Computed values

crystal, symmetry, system, functional, "rise of the phonon-limited resistivity with temperature at 300 K in r2SCAN, with any correction for spin-orbit coupling [% per K]"
Sc3MgAu4, Im-3m, spin-orbit: if heavy, "Ziman's formula (on r²SCAN's electron-phonon coupling, with PBEsol's spin-orbit correction)", 0.338
lutetium nickel silicide (LuNiSi2), Cmcm, -, "Ziman's formula (on r²SCAN's electron-phonon coupling, with PBEsol's spin-orbit correction)", 0.381
ordered Mg0.5Hg0.5, Pm-3m, -, "Ziman's formula (on r²SCAN's electron-phonon coupling, with PBEsol's spin-orbit correction)", 0.341
Lu-Pt compound LuPt, Pnma, -, "Ziman's formula (on r²SCAN's electron-phonon coupling, with PBEsol's spin-orbit correction)", 0.343
Ta-Ni-In compound TaNi6In, P4/mmm, -, "Ziman's formula (on r²SCAN's electron-phonon coupling, with PBEsol's spin-orbit correction)", 0.367
Hf-Ga compound Hf2Ga, I4/mcm, -, "Ziman's formula (on r²SCAN's electron-phonon coupling, with PBEsol's spin-orbit correction)", 0.351
Pt-Ag compound PtAg8, I4/mmm, -, "Ziman's formula (on r²SCAN's electron-phonon coupling, with PBEsol's spin-orbit correction)", 0.348
Mg-Tl compound Mg7Tl2, P-31m, -, "Ziman's formula (on r²SCAN's electron-phonon coupling, with PBEsol's spin-orbit correction)", 0.352
Sc5OsZn4, R-3m, spin-orbit: if heavy, "Ziman's formula (on r²SCAN's electron-phonon coupling, with PBEsol's spin-orbit correction)", 0.364
zirconium lead nitride (Zr3PbN), Cmcm, -, "Ziman's formula (on r²SCAN's electron-phonon coupling, with PBEsol's spin-orbit correction)", 0.368
hafnium nitride (Hf6N), P-31m, -, "Ziman's formula (on r²SCAN's electron-phonon coupling, with PBEsol's spin-orbit correction)", 0.358
Sr-Cu-Sn compound SrCu4Sn2, I4/mcm, -, "Ziman's formula (on r²SCAN's electron-phonon coupling, with PBEsol's spin-orbit correction)", 0.347